Task: estimate the PBEsol (partly with r2SCAN force constants) + T-matrix and Boltzmann transport result for Cᵢ in wurtzite AlN (N_defect = 1e20 cm^-3, charge state +2, free-carrier scattering omitted) (remark: the same calculation in r2SCAN missed its lab check on dopants that give free carriers; the defect's scattering is probably a little low; from a small supercell, whose images affect the defect strongly).
Answer: mean phonon-defect scattering rate from the force-constant change alone (2 THz) 1.6 ns⁻¹, mean phonon-defect scattering rate from the force-constant change alone (3 THz) 10 ns⁻¹, mean phonon-defect scattering rate from the force-constant change alone (4 THz) 100 ns⁻¹, mean phonon-defect scattering rate from the force-constant change alone (6 THz) 180 ns⁻¹, mean phonon-defect scattering rate from the force-constant change alone (8 THz) 160 ns⁻¹ and mean phonon-defect scattering rate from the force-constant change alone (12 THz) 120 ns⁻¹

Q: What does transition-state theory on optB88-vdW//r2SCAN+rVV10 give for Hf(NO3)4 adsorbed on bare C54-TiSi2(001) (1.57 nm² cell) (remark: not checked against measurements; a lower, reacted state exists; a structure isn't fully relaxed; includes a rearrangement of the surface; its electronic state is in doubt; the slab has a lower form)?
A: The Arrhenius activation energy of molecular desorption (250 °C) is 3.93 eV, the log10 of the rate constant of molecular desorption in s⁻¹ (150 °C) is -27.2, the log10 of the rate constant of molecular desorption in s⁻¹ (250 °C) is -18.2, the log10 of the rate constant of molecular desorption in s⁻¹ (350 °C) is -12.2 and the log10 of the rate constant of molecular desorption in s⁻¹ (450 °C) is -7.8.

Task: estimate the r2SCAN+rVV10 result for the band of the O-H stretch of hydrogen-bonded OH bonded to two Al (the 2nd highest in wavenumber of 4 such; 3 modes per cell) at the reacting site before the step O-H* + O-MoF5* → (O)2MoF4* + HF (earlier: MoF6 binds at O-H and loses F as HF) on hydroxylated α-Al2O3(0001), with 15.3 bridging OH per nm² (1.4 nm² cell) (remark: not checked against measurements).
Answer: infrared intensity (per cell, field normal to the surface) 81 km/mol

Q: What does ωB97M-V/SMD//B3LYP-D4 with no outer waters give for the aqueous half-reaction [Cu(OH)4]⁻ + H⁺ + e⁻ ⇌ [Cu(OH)3(H2O)]⁻ (remark: this method missed its lab check; the method's mean absolute error on like measurements is 0.49 V)?
A: The standard reduction potential vs SHE is 1.65 V.

Task: estimate the HSE06 ΔSCF on r2SCAN geometries result for Sn_Si-Se_Si in diamond cubic Si (space group Fd3̄m) (charge 0, atom: Se with 3 Si at 2.53 Å and 1 Sn at 2.70 Å, part of the defect) (remark: such values missed their lab check, which had only other elements; one k-point can split like atoms by about 0.3 eV; less sure, as charge may have moved towards the hole).
Answer: core-level Se 3d binding-energy shift (relative to Se on Si's site at charge 0) -0.14 eV

Task: estimate the optB88-vdW//rev-vdW-DF2 result for the elementary step SiH₂I₂* + * → SiH₂I* + I* on Mo(110) (remark: the same calculation in rev-vdW-DF2 missed its lab check; it probably has a faster way to split; no saddle, as the path falls straight to the products; a reactant or product has no intact minimum; further bonds break past the saddle).
Answer: energy of the proposed path's top relative to the gas-phase reactant -3.66 eV

Q: What does r2SCAN on r2SCAN+rVV10 geometries give for a surface Ti atom (bonded to 5 N, and to F of the adsorbate; level with the adsorbate-free surface's top heavy atom; Ti-N 2.03 to 2.24 Å, Ti-adsorbate F 2.03 Å; one of 2 alike) beside intact adsorbed WF6 on pristine TiN (100) facet (adsorbed at an areal density of 0.86/nm²)?
A: The Bader charge of Ti (ground state) is 1.93 e and the Bader charge of Ti (with the core hole, counting its charge) is 1.55 e.

Task: estimate the DFT-r2SCAN result for NiAl (CsCl prototype), Σ3 (111)[11̄0] symmetric tilt grain boundary, S on Ni site (1 solute atom per 0.57 nm²) (remark: not checked against measurements).
Answer: segregation energy from a substitutional site in bulk NiAl (negative if bound) (most stable site) -1.56 eV

Q: What does scalar-relativistic LDA give for a two-atom system of uncharged Kr and Sr in free space (lowest-energy state found, separate α and β spatial orbitals) (remark: unlike r2SCAN's)?
A: The net number of unpaired spins (1 Å apart) is 0.00, the net number of unpaired spins (1.2 Å apart) is 2 and the net number of unpaired spins (1.3 Å apart) is 2.

Q: What does RPBE//rev-vdW-DF2 give for surface decomposition of CNH* to CN* + H* on the Si termination of Mo₃Si(110)?
A: The activation barrier from the adsorbed reactant is 1.02 eV.

Task: estimate the PBE0-D3(BJ) result for the gas-phase reaction ZrCp(NEtMe)3 → ZrCp(NEtMe)2 + NEtMe.
Answer: Zr-N distance to the leaving ligand in the reactant 2.071 Å, total Wiberg-Mayer bond order to the leaving ligand 0.90, relaxed force constant of the bond that breaks 256 N/m, Bader charge on the leaving ligand in the reactant -0.61 e and electronic dissociation energy to unrelaxed fragments 377 kJ/mol

Task: estimate the rev-vdW-DF2 result for the reaction CH3C(CH3)(O)N* → CH3C(CH3)O* + N* on Cu(111).
Answer: C-N distance in the transition state (breaking bond) 2.12 Å, magnitude of the transition state's imaginary frequency (rigid slab) 219 cm-1, net Bader charge on the adsorbate in the transition state -1.07 e and zero-point correction to the forward barrier -0.04 eV